DFT results

* CaGa₂As₂(101̄4)/AgCl(100) stack: r²SCAN+rVV10 work of separation 0.91 J/m², shortest distance across 2.56 Å, interface dipole -0.39 eV
* Zn₂PN₃(100)/WS₂(0001) stack: r²SCAN+rVV10 work of separation 0.43 J/m², shortest distance across 2.82 Å, interface dipole 0.38 eV
* HoHg(100)/Si₂CN₄(100) stack: r²SCAN+rVV10 (remark: this method failed a lab check: work of separation) work of separation 2.73 J/m²
* LuPd(110)/Sc₂Te₃(001) stack: r²SCAN+rVV10 (remark: this method failed a lab check: work of separation) work of separation 1.28 J/m²
* P63/mmc C(0001) on R-3m CuInO2(01-12): r²SCAN+rVV10 (remark: this method failed a lab check: work of separation) work of separation 0.39 J/m²
* AlInP₂(112) [zincblende (110)]/SnSe₂(0001) stack: r²SCAN+rVV10 work of separation 0.29 J/m², shortest distance across 2.25 Å, interface dipole -0.50 eV
* TaVO₅(100)/InGaN₂(110) [wurtzite (10-10)] stack: r²SCAN+rVV10 work of separation 0.52 J/m², shortest distance across 1.98 Å, interface dipole 0.76 eV
* P63mc BeO(10-10) on F-43m InP(100): r²SCAN+rVV10 work of separation 0.80 J/m², shortest distance across 2.22 Å, interface dipole -0.20 eV
* TiTe₂(0001)/VH₂(111) stack: r²SCAN+rVV10 work of separation 0.61 J/m², shortest distance across 2.55 Å, contact potential 0.58 eV
* P63/m Nb3S4(10-10) on Cmcm LaRh(001): r²SCAN+rVV10 work of separation 1.74 J/m², shortest distance across 2.34 Å, contact potential 1.91 eV
* Zr₃Te(110)/BaAgP(112̄0) stack: r²SCAN+rVV10 (remark: this method failed a lab check: work of separation) work of separation 2.32 J/m²
* Pb(111) on V-ended V3Si(001) (A15 structure): r²SCAN+rVV10 work of separation 2.11 J/m², work of adhesion (at most twice the metal's surface energy) 0.93 J/m², contact angle 0 degrees, spacing 1.68 Å
* TiB₂(0001)/VH₂(111) stack: r²SCAN+rVV10 work of separation 4.55 J/m², shortest distance across 2.19 Å, contact potential 0.37 eV
* InP(110)/AgInSe₂(110) stack: r²SCAN+rVV10 work of separation 1.26 J/m², shortest distance across 2.41 Å, interface dipole -0.27 eV
* Ia-3 Tm2O3(110) on P-43m Cu3TaTe4(110): r²SCAN+rVV10 work of separation 0.80 J/m², shortest distance across 1.92 Å, interface dipole -1.05 eV
* Mo(110) on ScN(001) (rock salt structure): r²SCAN+rVV10 (remark: this method failed its lab check) work of separation 2.23 J/m², work of adhesion (at most twice the metal's surface energy) 2.23 J/m², contact angle 110 degrees
* VB₂(101̄1)/RuAl₂(001) stack: r²SCAN+rVV10 (remark: this method failed a lab check: work of separation) work of separation 3.25 J/m²
* Pnma Co2Si(100) on C2/c Y2SiO5(20-1): r²SCAN+rVV10 (remark: this method failed a lab check: work of separation) work of separation 1.67 J/m²
* Na(110) on top of Ta₂C(0001): r²SCAN+rVV10 work of separation 1.50 J/m², work of adhesion (at most twice the metal's surface energy) 0.53 J/m², contact angle 0 degrees, spacing 2.87 Å
* MgAu(110)/TaNi₃(100) stack: r²SCAN+rVV10 work of separation 3.13 J/m², shortest distance across 2.55 Å, contact potential -0.86 eV
* P4/nmm LaOCl(001) on P42/mnm SnO2(110): r²SCAN+rVV10 work of separation 0.55 J/m², shortest distance across 2.63 Å, interface dipole -0.77 eV
* P-4m2 HgCdTe2(001) [zincblende (100)] on F-43m AgI(100): r²SCAN+rVV10 work of separation 0.99 J/m², shortest distance across 2.72 Å, interface dipole -0.29 eV
* P63/mmc Mg3BN3(10-10) on R-3m MgAl2Se4(0001): r²SCAN+rVV10 work of separation 0.30 J/m², shortest distance across 2.88 Å, interface dipole 0.01 eV
* CaTe(100)/MgCO₃(101̄4) stack: r²SCAN+rVV10 work of separation 0.58 J/m², shortest distance across 2.45 Å, interface dipole 0.11 eV
* monoclinic Al₂O₃(100)/TiCoSb(100) stack: r²SCAN+rVV10 work of separation 0.90 J/m², shortest distance across 1.97 Å, interface dipole -0.16 eV
* Imm2 Cu2GeTe3(101) on Pmn21 Cu2CdSiSe4(110): r²SCAN+rVV10 (remark: this method failed a lab check: work of separation) work of separation 0.44 J/m²
* HgCdTe₂(100) [zincblende (110)]/GaP(110) stack: r²SCAN+rVV10 work of separation 0.65 J/m², shortest distance across 2.42 Å, interface dipole -0.37 eV
* Zr₂Ni(110)/Ni₂In₃(101̄0) stack: r²SCAN+rVV10 work of separation 3.73 J/m², shortest distance across 2.55 Å, contact potential -0.84 eV
* Pd₃Sn(110)/TiO₂(112) [I4₁/amd] stack: r²SCAN+rVV10 (remark: this method failed a lab check: work of separation) work of separation 0.93 J/m²
* ZrSe₂(0001)/DyCl₃(021) stack: r²SCAN+rVV10 work of separation 0.14 J/m², shortest distance across 3.56 Å, interface dipole 0.03 eV
* ferroelectric orthorhombic HfO₂(100)/GeAsSe(001) stack: r²SCAN+rVV10 work of separation 0.51 J/m², shortest distance across 2.93 Å, interface dipole 0.93 eV
* Rh(001) on top of tetragonal zirconia-structured HfO₂(001): r²SCAN+rVV10 (remark: this method failed a lab check: a work of adhesion's change between two substrates) work of separation 1.75 J/m², work of adhesion (at most twice the metal's surface energy) 1.75 J/m², contact angle 116 degrees